Calculated properties

MEAM (force field) predicts that NiCoFe2 (P4/mmm) (biaxially strained by -2.25% in the (001) plane, cell otherwise fixed) has an energy relative to the unstrained cell of 15.71 meV/atom and a mean in-plane stress, positive in tension of -10.24 GPa.
PBE predicts that ZnV2Se4 (Fd-3m) has a magnetic moment of 0.57 μB/atom.
r2SCAN gives Al3Ga2Sb5 (Imm2) ((100) in-plane biaxial strain of -2.25%) a volume of 28.4 Å³/atom.
PET-OMat-S+D3(BJ) (machine-learned potential) predicts that YInGeSiO7 (P1) (+1% biaxial strain in the (001) plane) has a volume of 13.3 Å³/atom.